DFT results

When C20H12Cd3N14S6 in P-1 is calculated with r²SCAN+rVV10, the valence band DOS mass is 11 m0, the effective density of states in the valence band at room temperature is 8.6e+20 cm⁻³ and the valence-band separation Ev1 − Ev2 is 0.01 eV.